| Compound | Case | Functional | Remark | Core-level Ir 4f7/2 binding energy (from the Fermi level, calibrated to one measured line) [eV] | Core-level Ir 4f7/2 binding-energy shift (relative to the substrate's own line) [eV] |
|---|---|---|---|---|---|
| p(2×2)-O/Ir(111) (0.25 ML, fcc hollow) | surface Ir atom (bonded to H and 9 Ir, and to C of the adsorbate; 1.2 Å below the adsorbate-free surface's top heavy atom) beside intact adsorbed CH2, adsorbed at an areal density of 0.98/nm² | RPBE ΔSCF on r2SCAN+rVV10 geometries | partly dissociated, with a bond stretched by over 18%; at best metastable, as a reacted form is lower | 60.56 | -0.25 |